{"compound": "TaSi2", "space_group": "P3212", "system": "V substituting for Si, 1 in 18", "method": "rev-vdW-DF2", "DOS within ~0.4 eV of EF [states/eV per atom]": 0.350}
{"compound": "BaV3O8", "space_group": "P21/m", "system": "Sr substituting for Ba, 1 in 4", "method": "r²SCAN+rVV10", "cell spin magnetic moment [μB]": 4, "maximum local spin moment [μB]": 0.708}
{"compound": "calcium gallium aluminum sulfide (CaGaAlS4)", "space_group": "#15", "system": "Zn substituting for Ga (Zn_{Ga}), substituted fraction x = 1/6", "method": "DFT (r2SCAN)", "cell spin magnetic moment [μB]": 1, "maximum local spin moment [μB]": 0.152}
{"compound": "Sc2Co3Ga", "space_group": "P63/mmc", "system": "(10-10) surface, 12.9 Å film", "method": "HISS", "remark": "doubtful: it includes the strain energy of another functional's geometry", "surface energy σ [J/m^2]": 1.58}
{"compound": "hafnium titanium antimonide (HfTi2Sb)", "space_group": "#63", "system": "(001)-oriented surface, film thickness 7.8 Å", "method": "r²SCAN+D3(BJ)-ATM", "work function [eV]": 4.01}
{"compound": "Cs-Rb-Au-Bi compound Cs3Rb2AuBi2", "space_group": "#166", "method": "PET-OMat-S (machine-learned potential)", "wavenumber of the lowest-lying optical phonon at the Brillouin zone centre (negative if imaginary) [cm⁻¹]": 21.77}
{"compound": "TiIr2", "space_group": "Fd-3m", "method": "DFT (r2SCAN)", "crystal density [g/cm³]": 15.12, "mean distance to the closest neighbouring atom [Å]": 2.708, "cell parameter a [Å]": 7.242, "mean Ir–neighbor distance (6 nearest neighbors) [Å]": 2.560}
{"compound": "rubidium palladium oxide (Rb2PdO2)", "space_group": "#36", "system": "Ba substituting for Rb (Ba_{Rb}) (4-fold site), substituted fraction x = 1/12", "method": "DFT (r2SCAN)", "substitutional energy [eV]": -0.94}
{"compound": "lutetium rhodium germanide (Lu4Rh7Ge6)", "space_group": "#229", "system": "neutral native Rh interstitial (Rh_{i}), 34 atoms/cell", "method": "r²SCAN+SOC", "DOS within ~0.4 eV of EF [states/eV per atom]": 0.408}
{"compound": "Sr2IrPt3Ge4", "space_group": "C222", "method": "HSE03", "DOS within ~0.4 eV of EF [states/eV per atom]": 0.355}
{"compound": "NiAs-type IrSn", "system": "Sb substituting for Ir (Sb_{Ir}), 16.7% Sb doping", "method": "DFT (PBEsol)", "DOS within ~0.4 eV of EF [states/eV per atom]": 0.503}
{"compound": "tin disulfide", "space_group": "#166", "system": "vanadium substituting for Sn (site 2 of 2), substituted fraction x = 1/12", "method": "rVV10", "remark": "doubtful: the moment doesn't fit the electron count, so bands are partly filled on this k-mesh", "cell spin magnetic moment [μB]": 0.778, "maximum local spin moment [μB]": 0.636}
{"compound": "yttrium scandium indium nitride (YScInN3)", "space_group": "#59", "system": "(010)-oriented surface, film thickness 9.4 Å", "method": "HISS", "remark": "doubtful: it includes the strain energy of another functional's geometry", "surface energy σ [J/m^2]": 1.05}
{"compound": "calcium peroxide", "space_group": "#33", "system": "(100)-oriented surface, film thickness 10.5 Å", "method": "DFT (PBEsol)", "surface energy σ [J/m^2]": 1.18}
{"compound": "lead sesquioxide", "space_group": "#14", "system": "(001)-oriented surface, film thickness 7.2 Å", "method": "DFT (r2SCAN)", "surface energy σ [J/m^2]": 0.76}
{"compound": "24R-silicon carbide", "system": "Cu substituting for Si (Cu_{Si}) (site 5 of 8), 3.12% Cu doping", "method": "DFT (PBEsol)", "calculated occupied-unoccupied gap [eV]": 0.000}
{"compound": "FeSi-type PtAl", "system": "Fe substituting for Pt (Fe_{Pt}), substituted fraction x = 1/16", "method": "HSEsol", "DOS within ~0.4 eV of EF [states/eV per atom]": 0.164, "spin polarization around the Fermi energy [%]": -31.87, "cell spin magnetic moment [μB]": 2.473, "maximum local spin moment [μB]": 2.801}
{"compound": "tantalum palladium antimonide (TaPd9Sb2)", "space_group": "#123", "system": "neutral antisite Ta on the Sb sublattice (Ta_{Sb}), 24-atom cell, chemical potentials of the pure elements", "method": "hybrid DFT (HSE06)", "remark": "doubtful: it includes the strain energy of another functional's geometry", "formation energy E_f [eV]": 0.38}
{"compound": "cesium lanthanum telluride (CsLaTe2)", "space_group": "#166", "system": "(11-20)-oriented surface, film thickness 7.0 Å", "method": "DFT (PBEsol)", "IP [eV]": 3.93}
{"compound": "Ba4SnF10", "space_group": "I4/m", "system": "(101) surface, 10.3 Å film", "method": "DFT (PBEsol)", "IP [eV]": 5.04}
{"compound": "monoclinic tantalum ditelluride", "space_group": "#12", "system": "Hf substituting for Ta (Hf_{Ta}) (site 1 of 2), substituted fraction x = 1/9", "method": "DFT (LDA)", "remark": "doubtful: it includes the strain energy of another functional's geometry", "substitutional energy [eV]": -0.89}
{"compound": "Y-Nb-Fe compound Y3NbFe8", "space_group": "#8", "method": "DFT (PBEsol)", "DOS within ~0.4 eV of EF [states/eV per atom]": 0.916, "spin polarization around the Fermi energy [%]": -10.91, "maximum local spin moment [μB]": 1.866}
{"compound": "Zr-Ti-Sn compound Zr3Ti3Sn2", "space_group": "#6", "method": "DFT (r2SCAN)", "mean atomic volume [A^3/atom]": 20.3}
{"compound": "TiSn3S3Se5", "space_group": "#6", "system": "2D sheet, 1L", "method": "DFT (LDA)", "remark": "doubtful", "EA [eV]": 6.11}
{"compound": "hafnium diantimonide", "space_group": "#140", "system": "(101)-oriented surface, film thickness 4.5 Å", "method": "DFT (PBEsol)", "DOS within ~0.2 eV of EF [states/eV per atom]": 0.703}
{"compound": "Al6C3N2", "space_group": "#166", "system": "Cu substituting for Al (Cu_{Al}) (next to 3 C), 4.17% Cu doping", "method": "DFT (r2SCAN)", "remark": "doubtful: the moment doesn't fit the electron count, so bands are partly filled on this k-mesh", "calculated occupied-unoccupied gap [eV]": 0.000}
{"compound": "La4PdPSe2", "space_group": "#10", "method": "HISS", "Debye temperature derived from elastic moduli [K]": 251.3}
{"compound": "Ni-Cu-Al compound Ni2Cu3Al3", "space_group": "#189", "method": "DFT (PBEsol)", "Voigt–Reuss–Hill shear modulus [GPa]": 72.49, "Hill-averaged Young's modulus [GPa]": 187.7, "second-order elastic constant C11 [GPa]": 248.2, "second-order elastic constant C12 [GPa]": 117.5, "second-order elastic constant C13 [GPa]": 102.1, "second-order elastic constant C33 [GPa]": 233.7}
{"compound": "titanium niobium nitride (TiNb2N3)", "space_group": "#187", "system": "neutral Ti vacancy defect (Vac_{Ti}), 48 atoms/cell", "method": "DFT (r2SCAN)", "mean radial displacement of the defect's first coordination shell (positive outward) [Å]": 0.075, "maximum atomic displacement in the host lattice [Å]": 0.090}
{"compound": "Ba3SiO5", "space_group": "I4/mcm", "system": "Re substituting for Si, 1 in 4", "method": "DFT (r2SCAN)", "cell parameter a [Å]": 7.319, "unit-cell parameter c [Å]": 11.64, "mean dopant–neighbour distance over the 4 closest atoms [Å]": 1.860, "per-atom volume change ΔV/V0 [%]": 3.797}
{"compound": "Ba5Sb2O2", "space_group": "#12", "method": "hybrid DFT (HSE06)", "crystal density [g/cm³]": 5.189, "mean distance to the closest neighbouring atom [Å]": 2.744, "cell parameter a [Å]": 14.33, "cell length b [Å]": 5.596, "unit-cell parameter c [Å]": 8.029, "β angle of the conventional unit cell [°]": 107.0}
{"compound": "barium platinate", "space_group": "#186", "method": "SevenNet-l3i5 (machine-learned potential)", "bulk elastic modulus [GPa]": 62}